DFT results

formula  system  functional  remark  transition level above valence band (+4/+2) [eV]
polar orthorhombic zirconia  interstitial platinum  G0W0@r2SCAN + r2SCAN relaxation energies  a lower state may be missing; spin-orbit coupling matters here, and is left out; less sure for a partly filled d or f shell; an unsure finite-size correction; the host's gap may be too narrow; not converged with the cell's size; not checked against measurements  1.57